DFT results

1. CrTaO4 (I41md), +0.8% biaxial strain in the (110) plane: vdW-DF-C09 magnetic moment 0.50 μB per atom
2. MoMn₃Zn₄ (P4/mmm): DFT-PBE magnetic moment 1.15 μB per atom
3. Na₆TiMn₂F₁₈ (P3̄m1): PBE+U magnetic moment 0.22 μB per atom
4. Y₂CoO₄ (I4/mmm), at 4 GPa: DFT-PBE magnetic moment 0.26 μB per atom
5. ordered ReS₁.₅Te₀.₅ (P3m1), on the lattice of W2S3Te: PBE+D3(BJ) magnetic moment 0.09 μB per atom
6. AuFeTe₂ (P3̄m1): DFT (LDA) magnetic moment 0.00 μB per atom
7. half-Heusler ErAuSn (F4̄3m): DFT (r2SCAN) magnetic moment 0.97 μB per atom
8. TlMn₃VO₆ (Cm): DFT (r2SCAN) magnetic moment 0.00 μB per atom
9. LaVCuGe (Pnma): DFT-PBE magnetic moment 0.69 μB per atom
10. CoAg (P-6m2): DFT-PBEsol magnetic moment 0.88 μB per atom
11. C1b MnNiSb: DFT-PBEsol magnetic moment 1.33 μB per atom; vs lab value: saturation moment per atom 1.31 μB (cubic, low temperature)
12. Mn₂FePtNi₄ (Pmm2): DFT-PBE magnetic moment 1.37 μB per atom
13. YTiFe11C (Imm2): DFT-PBE magnetic moment 1.53 μB per atom
14. Sn2CrMoTe6, sheet, on the lattice of Ge2CrMoTe6: DFT-PBE magnetic moment 0.57 μB per atom
15. MnPtNiGa (F4̄3m): DFT (r2SCAN) magnetic moment 1.16 μB per atom
16. CuFeSeTe (Pmm2): DFT-PBEsol magnetic moment 0.77 μB per atom